When NiGa (Pm-3m) is measured, the formation enthalpy is -91 kJ/mol, or -0.47 eV/atom (B2). With r2SCAN, we obtain for B2 NiGa (Pm-3m) a formation energy of -0.4 eV per atom.
Calculations on the (01-13) facet of bismuth indium telluride BiIn₃Te₂ (P-3m1) with r2SCAN+rVV10 yield a surface energy of 0.5 J/m^2.
Calculations on the calcium manganese oxide Ca₆MnO₈ (Fm-3m) with HSE06 yield a calculated energy band gap of 3.8 eV.
Calculations on chalcopyrite AgAlSe2 (I-42d) with HSE06 yield a p-type Fermi surface complexity factor calculated with the HSE06 hybrid functional of 1.2, a hole mass mh along the lowest-mass direction with the HSE06 hybrid functional of 0.73 m0, a HSE06 hole effective mass along the heaviest direction of 1.09 m0, a minimum vertical separation between the two highest valence bands near the VBM (HSE06) of 0.21 eV, an assured hole Fermi surface complexity factor (HSE06) of 1.2 and an assured hole density-of-states effective mass (HSE06) of 1.05 m0.
Calculations on GdCdSn intermetallic (P6₃/mmc) with r2SCAN yield a formation energy of -0.6 eV per atom.
With r2SCAN, we obtain for the barium indium fluoride BaIn₂F₈ (C2/m) a calculated minimum direct energy gap of 4.73 eV.
With HSE06, we obtain for BaLaInO4 (Pca21) a magnetization M of 0.0 μ_B/atom.
Calculations on the lithium terbium selenide LiTbSe₂ (R-3m) with r2SCAN (remark: 4f moments left out) yield a magnetization M of 0.0 μ_B/atom.
Calculations on the (110) surface of Hf3ZrO8 (P2) with r2SCAN yield a surface energy of 1.6 J/m^2.
With r2SCAN, we obtain for the (010) surface of Sc4GaO (Cmcm) a surface energy of 1.1 J/m^2.
With isotropic Eliashberg theory in r2SCAN, we obtain for the scandium zirconium nitride ScZr₂N₃ (Immm) (spin-orbit: if heavy) a superconducting critical temperature Tc from the isotropic Eliashberg equations of 3.5 K.
Calculations on MoAlB MAB phase with isotropic Eliashberg theory in r2SCAN yield an isotropic Eliashberg Tc (r2SCAN, SOC-corrected where applicable) of 0.0 K.
With r2SCAN+DMFT at 600 K with a fixed double counting, paramagnetic, with an assumed rate for phonons, we obtain for Fe₇Ni₅ intermetallic (Cmmm) an electrical resistivity at 600 K from dynamical mean-field theory of 81 uOhm cm and a DMFT Seebeck coefficient at 600 K of 2.5 μV/K.
With r2SCAN, we obtain for the lanthanum cobalt boride LaCo₂B₂ (I4/mmm) a formation energy of -0.4 eV per atom.
With r2SCAN, we obtain for the (11-21) facet of NaPt₃Ga₂ intermetallic (P6/mmm) a surface energy of 1.2 J/m^2.
Calculations on Ti₅CN₄ (R-3m) with PBEsol, harmonic yield a softest optical mode frequency at q = 0 in GGA-PBEsol (negative if unstable) of 150 cm^-1, an ω_max(Γ) (PBEsol, no NAC) of 680 cm^-1, a PBEsol-calculated frequency of the lowest-lying cell-doubling phonon (negative for an unstable mode) of 85 cm^-1, a GGA-PBEsol frequency of the leading phonon instability (negative, 0 if absent) of 0 cm^-1, a highest phonon frequency calculated with PBEsol of 700 cm^-1 and a ⟨ωph⟩ from PBEsol of 411 cm^-1.
As measured, Ba3MnTa2O9 (P-3m1) has a density of 7.709 g/cm³ (perovskite, theoretical density from lattice constants). With r2SCAN, we obtain for Ba3MnTa2O9 (P-3m1) a ρ_calc of 7.68 g/cm^3, a signed distance to the hull of all other phases (positive above) of -52 meV/atom and a cohesive energy of the solid of 6.55 eV per atom.
With r2SCAN+rVV10, we obtain for Li2PdIn (F-43m) a ρ_calc of 6.15 g/cm^3, a signed distance to the hull of all other phases (positive above) of -33 meV/atom, a cohesive energy of the solid of 3.08 eV per atom and a DOS at EF of 0.35 per eV per atom.
With phonons at Γ and the response to a field (r2SCAN+rVV10), we obtain for ordered BeTe₀.₇₅Se₀.₂₅ (P-43m) (temperature: 300, bands: hse06, carriers: electrons, doping: 19) a low-frequency dielectric constant used as input to AMSET of 8.1 and an effective POP energy of 62 meV.
Calculations on Y4O4S3 (Amm2) with at 0 K, r2SCAN+rVV10 yield a largest linear electro-optic coefficient at constant strain of 2.83 pm/V, a largest n³r at constant strain of 54.0 pm/V and a clamped (n³r/ε)_max with ε along the field of 5.11 pm/V.
With r2SCAN, we obtain for CaCu3Mn2Ru2O12 (C2/m) a formation energy of -1.5 eV per atom.
Calculations on the titanium tin oxide Ti₃SnO₈ (P2) with r2SCAN yield a formation energy of -2.9 eV per atom.
With r2SCAN, we obtain for LiMg₃Cu₈ intermetallic (R3m) a bulk modulus B0 of 99 GPa.
Calculations on Mg₃Te₂S (Cc) with HSE06 yield a calculated minimum direct energy gap of 3.21 eV.